DFT results

HSE03 predicts that MnSe2 (Pa-3) has a max. atomic spin moment ms of 1.202 Bohr magnetons. Experiment gives MnSe2 (cubic, Pa-3) an ordered moment of 5 μB (for Mn, 4.2 K).

DFT (PBE) predicts that FeNb4Si (P4/mcc) has a max. atomic spin moment ms of 0.000 Bohr magnetons.

r2SCAN meta-GGA gives AlFeLa2O6 (P4/mmm) (remark: doubtful) a max. atomic spin moment ms of 3.926 Bohr magnetons.

PBE+U gives CdPt2Gd2 (P4/mbm) a max. atomic spin moment ms of 6.950 Bohr magnetons.

DFT (PBE) predicts that ScCr2Si3 (I4/mmm) has a max. atomic spin moment ms of 0.990 Bohr magnetons.

DFT (PBEsol) gives ZnMnSe2 (C2/m) (+2% biaxial (001) strain at constant perpendicular cell length) a max. atomic spin moment ms of 4.041 Bohr magnetons, a ΔE vs. the undeformed cell of 7.230 meV atom⁻¹ and a mean biaxial stress (tension positive) of 3.293 GPa.

PBE+U gives CoFeMg3O6 (R-3c) a max. atomic spin moment ms of 4.200 Bohr magnetons.

PBE+U predicts that FeBaF4 (Cmc2_1) has a max. atomic spin moment ms of 3.770 Bohr magnetons. In the lab, FeBaF4 (Cmc21) shows an ordered moment of 4.1 μB (for Fe, 4.2 K).

DFT (PBE) predicts that CrWO6 (P4/mmm) (-1% (001) biaxial strain) (remark: doubtful) has a max. atomic spin moment ms of 0.098 Bohr magnetons and a ΔE vs. the undeformed cell of 4.801 meV atom⁻¹.

DFT (PBE) predicts that Ge6CoNiAs6 (P2_1) has a max. atomic spin moment ms of 0.000 Bohr magnetons.

DFT-LDA predicts that LiCrTiO4 (Imma) (+2.4% biaxial strain in the (010) plane) has a max. atomic spin moment ms of 2.482 Bohr magnetons.

PBE+U gives LiEuSn (P63mc) a max. atomic spin moment ms of 6.760 Bohr magnetons.